First-principles data

When CsRbLi2Hg2S4 (#35) is calculated with r2SCAN+D3(BJ)-ATM (remark: doubtful), the directionally averaged hole effective mass (harmonic mean) is 1.187 m₀. We ran AM05 on MnPt2 (Immm) (remark: not the ground state; doubtful: it includes the strain energy of another functional's geometry) and found that its E_f is -0.18 eV/atom. We ran r2SCAN+SOC on TiMoN (#129) and found that its E_f is -1.19 eV/atom. When KAgTe (#194) is calculated with vdW-DF3-opt1 (remark: doubtful: it includes the strain energy of another functional's geometry), the E_f is -0.64 eV/atom. When Co2PtNi (#139) is calculated with HISS (remark: without LO-TO splitting), the highest phonon wavenumber at q = 0 (without LO–TO splitting) is 228 cm⁻¹. We ran PET-MAD-S 1.6 (machine-learned potential) on γ-P3N5 (Imm2) (-3% uniaxial strain along [100]) and found that its energy difference ΔE with respect to the unstrained lattice is 23.35 meV per atom and its uniaxial normal stress (compression negative) is -27.43 GPa. We ran DFT-r2SCAN on MgNiSc2 (#123) and found that its mass per unit volume is 3.820 g/cc, its average nearest-neighbour interatomic distance is 2.902 angstrom, its mean interatomic distance between magnesium and its 8 nearest neighbouring atoms is 2.902 angstrom and its mean interatomic distance between nickel and its 8 nearest neighbouring atoms is 2.902 angstrom. When CoInSi (#11) (biaxial ε∥ = +2%, (010) plane) is calculated with DFT-r2SCAN (remark: without LO-TO splitting), the highest phonon wavenumber at q = 0 (without LO–TO splitting) is 397 cm⁻¹. We ran optPBE-vdW on Cs6OTe2 (P-3m1) and found that its E_f is -1.18 eV/atom. When NaBaScWO6 (#216) is calculated with DFT (LDA) (remark: doubtful), the electron effective mass is 0.58 m₀. When Ti3Ru4Cu (#166) is calculated with OFR2, the density of states N(E) averaged over approximately EF ± 0.2 eV is 0.689 states/eV per atom. We ran DFT (LDA) on PbSn2Se3 (#164) and found that its volume is 26.3 Å^3/atom. When BaPtCuZn (R3m) is calculated with SevenNet-l3i5 (machine-learned potential) (remark: without LO-TO splitting), the highest phonon wavenumber at q = 0 (without LO–TO splitting) is 207 cm⁻¹. When Sr2Cr2OSe2F2 (#139) (pressurized to 12 GPa) is calculated with PBEsol+DMFT, the largest paramagnetic-state d-shell local moment at long times is 3.795 Bohr magnetons and the maximum equal-time d-shell moment is 3.876 Bohr magnetons. We ran DFT-r2SCAN on LaAgCdAs2 (#156) and found that its a-axis lattice constant is 4.429 angstrom, its unit-cell edge length c is 7.157 angstrom, its mass per unit volume is 6.953 g/cc and its average nearest-neighbour interatomic distance is 2.777 angstrom. We ran BEEF-vdW on Au2CdI4 (I-42m) (on the lattice of Ag2CdI4) and found that its computed energy gap is 0.94 eV.